second saddle point on the path by which water cleaves the Si–Ge bond of the SiGe model compound Si(GeH<sub>3</sub>)(OH)<sub>2</sub>-GeH<sub>3</sub> in aqueous solution, 4 further explicit waters, in pure water, associative path; at this point: Si-Ge breaks and H transfer / ωB97M-V/SMD//B3LYP-D4 / WBI of the Si–Ge bond to the leaving group: 0.20 / IAO partial charge of the central Si: 1.48 e / q<sub>IAO</sub>(leaving Ge): -0.36 e
second saddle point on the aqueous H<sub>2</sub>SO<sub>5</sub> oxidation pathway of the Si-Ge bond of Si(GeH<sub>3</sub>)(OH)<sub>2</sub>-GeH<sub>3</sub>, a cluster model of SiGe, 3 further explicit waters, etchant at 1 mol/L, its parts already together, multistep oxidation; at this point: Ge-O forms, Si-Ge breaks, O-O breaks and 2 H transfers / ωB97M-V/SMD//B3LYP-D4 / WBI of the Si–Ge bond to the leaving group: 0.76 / IAO partial charge of the central Si: 1.21 e / q<sub>IAO</sub>(leaving Ge): 0.17 e
the second transition state in the aqueous oxidation of the Si-Ge bond of Si(OH)3-Ge(GeH3)3 (a cluster model of SiGe) by peracetic acid, 3 further explicit waters, etchant at 1 mol/L, multistep oxidation; at this point: H transfer / ωB97M-V/SMD//B3LYP-D4 / WBI of the Si–Ge bond to the leaving group: 0.79 / IAO partial charge of the central Si: 1.58 e / q<sub>IAO</sub>(leaving Ge): -0.22 e
second transition state (TS2) on the pathway in which OH⁻ attacks SiH<sub>2</sub>(GeH<sub>3</sub>)-GeH<sub>3</sub> (a cluster representing SiGe) in water and breaks its Si–Ge bond, 2 further explicit waters, etchant at 1 mol/L, associative path; at this point: Si-Ge breaks / ωB97M-V/SMD//B3LYP-D4 / WBI of the Si–Ge bond to the leaving group: 0.43 / IAO partial charge of the central Si: 0.74 e / q<sub>IAO</sub>(leaving Ge): -0.18 e
second transition state in the aqueous cleavage of the Si-Ge bond of Si(GeH3)3-GeH3 (a cluster model of SiGe) by F⁻ with NH4⁺, 3 further explicit waters, etchant at 1 mol/L, its parts already together, associative path; at this point: Si-Ge breaks / ωB97M-V/SMD//B3LYP-D4 / WBI of the Si–Ge bond to the leaving group: 0.05 / IAO partial charge of the central Si: 0.64 e / q<sub>IAO</sub>(leaving Ge): -0.39 e
intermediate in the aqueous oxidation of the Si-Ge bond of Si(OH)-Ge at a corner of a ten-atom cage cut from silicon and capped with H, as on a (111) face, with Si elsewhere (a cluster model of SiGe) by HO2⁻, 3 further explicit waters, etchant at 1 mol/L, multistep oxidation; at this point: adduct / ωB97M-V/SMD//B3LYP-D4 / WBI of the Si–Ge bond to the leaving group: 0.41 / IAO partial charge of the central Si: 0.92 e / q<sub>IAO</sub>(leaving Ge): -0.29 e